Simulation summary

According to DFT (PBEsol), the (001) surface of Co2AgCu2 [C2/m] (4.3 Å film) has a D(E) averaged from about 0.2 eV below to about 0.2 eV above EF of 1.625 states/eV per atom, a DOS spin polarization near EF of -81.23 % and a maximum site-projected spin moment of 1.815 μB.

At the DFT (r2SCAN) level, a slab cut parallel to the (110) plane of LiAg (ca. 13 Å thick, outermost lithium exchanged for zirconium) (remark: doubtful) shows a D(E) averaged from about 0.2 eV below to about 0.2 eV above EF of 0.564 states/eV per atom.

According to DFT (r2SCAN), the (100) surface plane of tetragonal HfH2 (film thickness 5.2 Å) has a D(E) averaged from about 0.2 eV below to about 0.2 eV above EF of 0.304 states/eV per atom.

At the DFT (PBEsol) level, a slab cut parallel to the (110) plane of In (ca. 10 Å thick, outermost indium exchanged for silver) shows a D(E) averaged from about 0.2 eV below to about 0.2 eV above EF of 0.322 states/eV per atom.

According to WC, the (10-10) surface plane of hexagonal MnSe [P63/mmc] (film thickness 13.1 Å) (remark: not the ground state) has a D(E) averaged from about 0.2 eV below to about 0.2 eV above EF of 0.642 states/eV per atom, a DOS spin polarization near EF of 10.04 % and a maximum site-projected spin moment of 3.762 μB.

At the DFT (r2SCAN) level, the (110) surface plane of cubic TiCo2Mn [Fm-3m] (film thickness 4.0 Å) (remark: doubtful) shows a D(E) averaged from about 0.2 eV below to about 0.2 eV above EF of 0.798 states/eV per atom, a DOS spin polarization near EF of -37.07 % and a maximum site-projected spin moment of 3.319 μB.

According to optB88-vdW, TiBr3 [R-3] has a D(E) averaged from about 0.2 eV below to about 0.2 eV above EF of 0.735 states/eV per atom, a DOS spin polarization near EF of 99.99 % and a maximum site-projected spin moment of 0.970 μB.

At the DFT (PBEsol) level, the (100) surface plane of monoclinic Al2Cu [C2/m] (film thickness 4.0 Å) shows a D(E) averaged from about 0.2 eV below to about 0.2 eV above EF of 0.442 states/eV per atom.

At the DFT-LDA level, an atomically thin sheet of monoclinic TiSnS2Se2 [Cm] (2-layer-thick film) shows a D(E) averaged from about 0.2 eV below to about 0.2 eV above EF of 0.230 states/eV per atom.

At the DFT (PBE) level, the (11-20) surface plane of rhombohedral BaZrPI [R3m] (film thickness 6.1 Å) shows a D(E) averaged from about 0.2 eV below to about 0.2 eV above EF of 0.682 states/eV per atom.

According to PBE+D3, the (111) surface plane of Ag (film thickness 11.7 Å) has a D(E) averaged from about 0.2 eV below to about 0.2 eV above EF of 0.273 states/eV per atom.

At the WC level, the (110) surface plane of D03 Fe3Al (film thickness 8.1 Å) shows a D(E) averaged from about 0.2 eV below to about 0.2 eV above EF of 0.999 states/eV per atom, a DOS spin polarization near EF of -45.81 % and a maximum site-projected spin moment of 2.494 μB.

According to DFT (PBEsol), the (100) surface plane of tetragonal LaCo2B2 [I4/mmm] (film thickness 7.1 Å) has a D(E) averaged from about 0.2 eV below to about 0.2 eV above EF of 0.721 states/eV per atom.

According to DFT (PBEsol), the (110) surface plane of orthorhombic HfCoIrSi2 [Cmme] (film thickness 7.1 Å) has a D(E) averaged from about 0.2 eV below to about 0.2 eV above EF of 0.683 states/eV per atom and a maximum site-projected spin moment of 0.001 μB.

According to DFT (PBE), tetragonal In3Ga2 [I4/mmm] has a D(E) averaged from about 0.2 eV below to about 0.2 eV above EF of 0.478 states/eV per atom.

At the DFT (r2SCAN) level, the (10-10) surface plane of trigonal Be2GaTi3 [P-3m1] (film thickness 14.6 Å) shows a D(E) averaged from about 0.2 eV below to about 0.2 eV above EF of 0.915 states/eV per atom.

According to DFT (PBEsol), a slab cut parallel to the (11-20) plane of NiSe (ca. 10 Å thick, outermost selenium exchanged for tellurium) has a D(E) averaged from about 0.2 eV below to about 0.2 eV above EF of 0.532 states/eV per atom.

At the DFT (PBE) level, the (110) surface plane of Heusler MnCo2Ge (film thickness 6.0 Å) shows a D(E) averaged from about 0.2 eV below to about 0.2 eV above EF of 0.866 states/eV per atom, a DOS spin polarization near EF of 7.28 % and a maximum site-projected spin moment of 3.307 μB.

According to DFT (PBEsol), the (111) surface plane of Mo (film thickness 6.3 Å) has a D(E) averaged from about 0.2 eV below to about 0.2 eV above EF of 1.055 states/eV per atom.

At the vdW-DF-C09 level, the (100) surface of CoNi2Si6 [Immm] (5.7 Å film) (remark: doubtful) shows a D(E) averaged from about 0.2 eV below to about 0.2 eV above EF of 0.498 states/eV per atom.

At the DFT (PBE) level, the (001) surface plane of rutile WO2 (film thickness 9.3 Å) shows a D(E) averaged from about 0.2 eV below to about 0.2 eV above EF of 0.322 states/eV per atom.

At the DFT-LDA level, the (11-20) surface plane of rhombohedral AlCu [R-3m] (film thickness 8.3 Å) shows a D(E) averaged from about 0.2 eV below to about 0.2 eV above EF of 0.435 states/eV per atom.

According to DFT (PBEsol), a (110) film of Hf2Au (about 9 Å thick, with Cd for the outermost Au) has a D(E) averaged from about 0.2 eV below to about 0.2 eV above EF of 1.258 states/eV per atom.

At the r2SCAN+rVV10 level, the (10-10) surface plane of hexagonal FePd [P63/mmc] (film thickness 9.3 Å) shows a D(E) averaged from about 0.2 eV below to about 0.2 eV above EF of 0.721 states/eV per atom, a DOS spin polarization near EF of -64.09 % and a maximum site-projected spin moment of 3.187 μB.

At the DFT (PBEsol) level, the (100) surface plane of tetragonal NiAgIn4 [I422] (film thickness 6.8 Å) shows a D(E) averaged from about 0.2 eV below to about 0.2 eV above EF of 0.486 states/eV per atom.

According to DFT (r2SCAN), orthorhombic MoB4 [Immm] has a D(E) averaged from about 0.2 eV below to about 0.2 eV above EF of 0.076 states/eV per atom, an arithmetic mean of the Voigt and Reuss shear moduli of 254.2 GPa and a VRH-averaged elastic modulus E of 588.9 GPa.

At the DFT-LDA level, the (010) surface plane of monoclinic VRuO4 [P21/c] (film thickness 7.1 Å) shows a D(E) averaged from about 0.2 eV below to about 0.2 eV above EF of 0.710 states/eV per atom.

According to optB88-vdW, the (001) surface plane of MnP-type PtGe (film thickness 9.1 Å) has a D(E) averaged from about 0.2 eV below to about 0.2 eV above EF of 0.441 states/eV per atom.

At the DFT-LDA level, the (100) surface plane of orthorhombic AlSb [Cmcm] (film thickness 10.9 Å) (remark: doubtful) shows a D(E) averaged from about 0.2 eV below to about 0.2 eV above EF of 0.460 states/eV per atom.

At the revPBE level, tetragonal MoGeSi [I4mm] shows a D(E) averaged from about 0.2 eV below to about 0.2 eV above EF of 0.129 states/eV per atom.

According to DFT (PBEsol), the (100) surface plane of orthorhombic CoNiCu [Imm2] (film thickness 4.9 Å) has a D(E) averaged from about 0.2 eV below to about 0.2 eV above EF of 1.330 states/eV per atom, a DOS spin polarization near EF of -77.67 % and a maximum site-projected spin moment of 1.850 μB.

According to DFT (PBE), the (001) surface plane of bcc Fe [Im-3m] (film thickness 10.1 Å) has a D(E) averaged from about 0.2 eV below to about 0.2 eV above EF of 1.176 states/eV per atom, a DOS spin polarization near EF of -8.66 % and a maximum site-projected spin moment of 2.891 μB.